DFT results

Calculations on P replacing Si at the (211) twin in C11b-structured WSi2 (one solute atom per 0.85 nm²) with PBEsol (remark: not checked against measurements) yield an E_seg at the most stable segregation site, relative to a substitutional site in bulk WSi2 (negative if bound) of -0.53 eV.